Computed values

Calculations on Si on the Al site (Si_Al) in 211 MAX phase Nb2AlC (1 of 8 replaced) with DFT (PBEsol) yield a ΔE_sub of -0.1 eV.

Calculations on In3Al3As2Sb4 (#156) with DFT (r2SCAN) yield a unit cell dimension a of 4.400 Å and a unit-cell edge length c of 21.48 Å.

Calculations on ordered Hf0.5Zr0.5S2 (#12) with rev-vdW-DF2 yield an atomic volume of 22 Å³/atom.

Calculations on the (11-20) face of rhombohedral BiAlO3 (8.1 Å slab) with PBE+D3(BJ) yield an E_vac − E_VBM of 5.3 eV.